Calculated properties

When K2O2Zn (Ibam) is measured, the density is 3.45 g/cm³ (single crystal, X-ray density). r2SCAN+rVV10 gives K2O2Zn (Ibam) a ρ of 3.56 g/cm3, an E_hull (compound itself excluded from the hull) of -19 meV/atom and a cohesive energy of 3.37 eV per atom.
r2SCAN+rVV10 predicts that CuNaO2 (C2/m) has a ρ of 4.43 g/cm3, an E_hull (compound itself excluded from the hull) of -87 meV/atom and a cohesive energy of 3.93 eV per atom.
r2SCAN+U gives InNbO4 (Pnc2) a ρ of 6.19 g/cm3 and an E_hull (compound itself excluded from the hull) of 24 meV/atom.
DFT (r2SCAN) predicts that AgLaPt (Pnma) has a ρ of 10.78 g/cm3, an E_hull (compound itself excluded from the hull) of -3 meV/atom, a cohesive energy of 5.01 eV per atom and a density of states at the Fermi level of 0.44 per eV per atom.
r2SCAN+U predicts that F3Fe2KO3Sr (Pmma) has a ρ of 4.51 g/cm3 and an E_hull (compound itself excluded from the hull) of 79 meV/atom.
DFT (r2SCAN) gives SrEuFe4P4 (P4/mmm) a ρ of 5.69 g/cm3, a cohesive energy of 4.42 eV per atom and a density of states at the Fermi level of 0.233 per eV per atom.
DFT-PBE predicts that La4Rh3 (I-43d) has a ρ of 7.84 g/cm3, an E_hull (compound itself excluded from the hull) of -16 meV/atom, a cohesive energy of 5.55 eV per atom and a density of states at the Fermi level of 0.74 per eV per atom.
r2SCAN+U gives Cr2O5V (P-1) a ρ of 4.87 g/cm3 and an E_hull (compound itself excluded from the hull) of 9 meV/atom.
DFT (r2SCAN) predicts that CIr3Mn (Pm-3m) has a ρ of 15.95 g/cm3, a cohesive energy of 6.29 eV per atom and a density of states at the Fermi level of 0.468 per eV per atom.
DFT-PBE predicts that Mg3Ti2B10 (Cmmm) has a ρ of 3.37 g/cm3, an E_hull (compound itself excluded from the hull) of 36 meV/atom, a cohesive energy of 5.64 eV per atom and a density of states at the Fermi level of 0.18 per eV per atom.
r2SCAN+rVV10 gives CuHgI6In (C2) a ρ of 4.84 g/cm3 and a cohesive energy of 2.19 eV per atom.
Experiment gives MnO4W (huebnerite, P2/c) a density of 7 g/cm³. DFT-PBE gives MnO4W (P63mc) a ρ of 3.03 g/cm3, an E_hull (compound itself excluded from the hull) of -33 meV/atom and a cohesive energy of 6.10 eV per atom.
DFT (r2SCAN) predicts that IrLi3 (Fm-3m) has a ρ of 6.80 g/cm3, a cohesive energy of 2.89 eV per atom and a density of states at the Fermi level of 0.162 per eV per atom.
r2SCAN+rVV10 gives CsScSe3Sn (Cmcm) a ρ of 4.37 g/cm3, an E_hull (compound itself excluded from the hull) of 74 meV/atom and a cohesive energy of 4.10 eV per atom.
DFT (r2SCAN) gives NbO4P (Cmcm) a ρ of 4.61 g/cm3, an E_hull (compound itself excluded from the hull) of 180 meV/atom and a cohesive energy of 5.94 eV per atom.
DFT (r2SCAN) predicts that BeO16S4Sc2 (P-4) has a ρ of 2.39 g/cm3, an E_hull (compound itself excluded from the hull) of 17 meV/atom and a cohesive energy of 5.17 eV per atom.
DFT (r2SCAN) predicts that F4MgNa2 (Fd-3m) has a ρ of 2.70 g/cm3 and a cohesive energy of 4.32 eV per atom.
Experimentally, O2Pd (rutile, P42/mnm) has a density of 7.44 g/cm³ (powder, pycnometric). DFT-PBE predicts that O2Pd (Pnma) has a ρ of 6.70 g/cm3, an E_hull (compound itself excluded from the hull) of 23 meV/atom and a cohesive energy of 3.66 eV per atom.
DFT (r2SCAN) gives Mg3O4V (P4/mmm) a ρ of 4.11 g/cm3, an E_hull (compound itself excluded from the hull) of 19 meV/atom and a cohesive energy of 5.42 eV per atom.
r2SCAN+U predicts that Ca2CrSbO6 (P21/c) has a ρ of 5.07 g/cm3.
DFT (r2SCAN) gives Al2InO12Sc5 (P1) a ρ of 4.37 g/cm3, an E_hull (compound itself excluded from the hull) of 12 meV/atom and a cohesive energy of 6.65 eV per atom.
DFT (r2SCAN) predicts that AlF6Lu (C2221) has a ρ of 5.49 g/cm3 and a cohesive energy of 5.71 eV per atom.
DFT (r2SCAN) predicts that Ni2PtZn5 (I4/mmm) has a ρ of 10.38 g/cm3, an E_hull (compound itself excluded from the hull) of 13 meV/atom, a cohesive energy of 3.13 eV per atom and a density of states at the Fermi level of 0.32 per eV per atom.
DFT (r2SCAN) predicts that CuF6Li4 (C2/m) has a ρ of 3.28 g/cm3, an E_hull (compound itself excluded from the hull) of 52 meV/atom and a cohesive energy of 4.16 eV per atom.
DFT (r2SCAN) gives NiPt3Y4 (Pm) a ρ of 9.58 g/cm3, an E_hull (compound itself excluded from the hull) of 3 meV/atom, a cohesive energy of 5.88 eV per atom and a density of states at the Fermi level of 0.61 per eV per atom.
Experimentally, B2Mg2O5 (P-1) has a density of 2.92 g/cm³ (triclinic). DFT-PBE predicts that triclinic B2Mg2O5 has a ρ of 2.82 g/cm3, an E_hull (compound itself excluded from the hull) of -18 meV/atom and a cohesive energy of 6.08 eV per atom.
r2SCAN+rVV10 gives Al3AsO6 (P-3) a ρ of 4.03 g/cm3, an E_hull (compound itself excluded from the hull) of 9 meV/atom and a cohesive energy of 5.98 eV per atom.
DFT (r2SCAN) predicts that Cs3LuF6 (P21/c) has a ρ of 4.89 g/cm3, an E_hull (compound itself excluded from the hull) of 8 meV/atom and a cohesive energy of 4.71 eV per atom.
DFT (r2SCAN) predicts that CClN2Sc (Pmma) has a ρ of 2.35 g/cm3, an E_hull (compound itself excluded from the hull) of 45 meV/atom and a cohesive energy of 5.74 eV per atom.
DFT (r2SCAN) predicts that GaGeKS4 (Ama2) has a ρ of 2.74 g/cm3, an E_hull (compound itself excluded from the hull) of -35 meV/atom and a cohesive energy of 3.67 eV per atom.
DFT (r2SCAN) predicts that CoLiN2Sr2 (P42/mnm) has a ρ of 4.21 g/cm3, an E_hull (compound itself excluded from the hull) of -50 meV/atom and a cohesive energy of 3.90 eV per atom.
DFT-PBE gives ClSScSeSn (Pnma) (spin polarisation off) a ρ of 3.76 g/cm3 and a cohesive energy of 4.21 eV per atom.